Calculated properties

With r2SCAN+rVV10, we obtain for CoMgTe3 in P4/mmm, no. 123 a theoretical density of 6.59 g cm⁻³, an energy relative to the most stable decomposition products of 356 meV atom⁻¹, a cohesive energy of 3.04 eV/atom and a D(EF) of 0.45 per eV per atom.
Calculations on Al2VO4 in Pma2 with r2SCAN+U yield a theoretical density of 4.18 g cm⁻³.
With r2SCAN+U, we obtain for Ni3VO5 in P-1 a theoretical density of 5.69 g cm⁻³ and an energy relative to the most stable decomposition products of 20 meV atom⁻¹.
Calculations on AlMgCuTe3 in Cc, no. 9 with r2SCAN+rVV10 yield a theoretical density of 4.73 g cm⁻³ and an energy relative to the most stable decomposition products of 29 meV atom⁻¹.
With r2SCAN+rVV10, we obtain for NbBiO3 in P21, no. 4 a theoretical density of 7.35 g cm⁻³ and an energy relative to the most stable decomposition products of 45 meV atom⁻¹.
With r²SCAN, we obtain for Ga6Mn2P in Cmm2, no. 35 a theoretical density of 5.89 g cm⁻³, an energy relative to the most stable decomposition products of 87 meV atom⁻¹, a cohesive energy of 3.15 eV/atom and a D(EF) of 0.28 per eV per atom.
With r2SCAN+rVV10, we obtain for Nb3S4 in P63mc, no. 186 a theoretical density of 5.45 g cm⁻³, an energy relative to the most stable decomposition products of 91 meV atom⁻¹, a cohesive energy of 5.88 eV/atom and a D(EF) of 0.33 per eV per atom.
Calculations on ReMgN3 in Fmmm, no. 69 with r²SCAN yield a theoretical density of 4.25 g cm⁻³ and a cohesive energy of 4.88 eV/atom.
With r2SCAN+U, we obtain for Mn2O5S in I41/amd, no. 141 a theoretical density of 3.73 g cm⁻³ and an energy relative to the most stable decomposition products of 57 meV atom⁻¹.
With r²SCAN, we obtain for Ga5Sc3O12 in Ia-3d, no. 230 a theoretical density of 5.26 g cm⁻³, an energy relative to the most stable decomposition products of 51 meV atom⁻¹ and a cohesive energy of 5.72 eV/atom.
Calculations on TaFe4SrBa3RbO13 in P63mc, no. 186 with r²SCAN yield a theoretical density of 5.68 g cm⁻³ and a cohesive energy of 5.62 eV/atom.
With r²SCAN, we obtain for SrNi4Si in Pnma a theoretical density of 6.47 g cm⁻³, an energy relative to the most stable decomposition products of 89 meV atom⁻¹, a cohesive energy of 4.43 eV/atom and a D(EF) of 0.77 per eV per atom.
Calculations on Ge2WSe7 in Pc, no. 7 with r2SCAN+rVV10 yield a theoretical density of 5.15 g cm⁻³, an energy relative to the most stable decomposition products of 48 meV atom⁻¹ and a cohesive energy of 3.86 eV/atom.
With r2SCAN+rVV10, we obtain for RhAuGe2S6 in Pc, no. 7 a theoretical density of 5.07 g cm⁻³, an energy relative to the most stable decomposition products of 45 meV atom⁻¹ and a cohesive energy of 4.01 eV/atom.
With r2SCAN+rVV10, we obtain for Al5Sb4P in Pna21 a theoretical density of 3.99 g cm⁻³, an energy relative to the most stable decomposition products of 25 meV atom⁻¹ and a cohesive energy of 3.66 eV/atom.
Calculations on GaFe2MnY4O12 in P21/c, no. 14 with r²SCAN yield a theoretical density of 5.82 g cm⁻³, an energy relative to the most stable decomposition products of 20 meV atom⁻¹ and a cohesive energy of 6.20 eV/atom.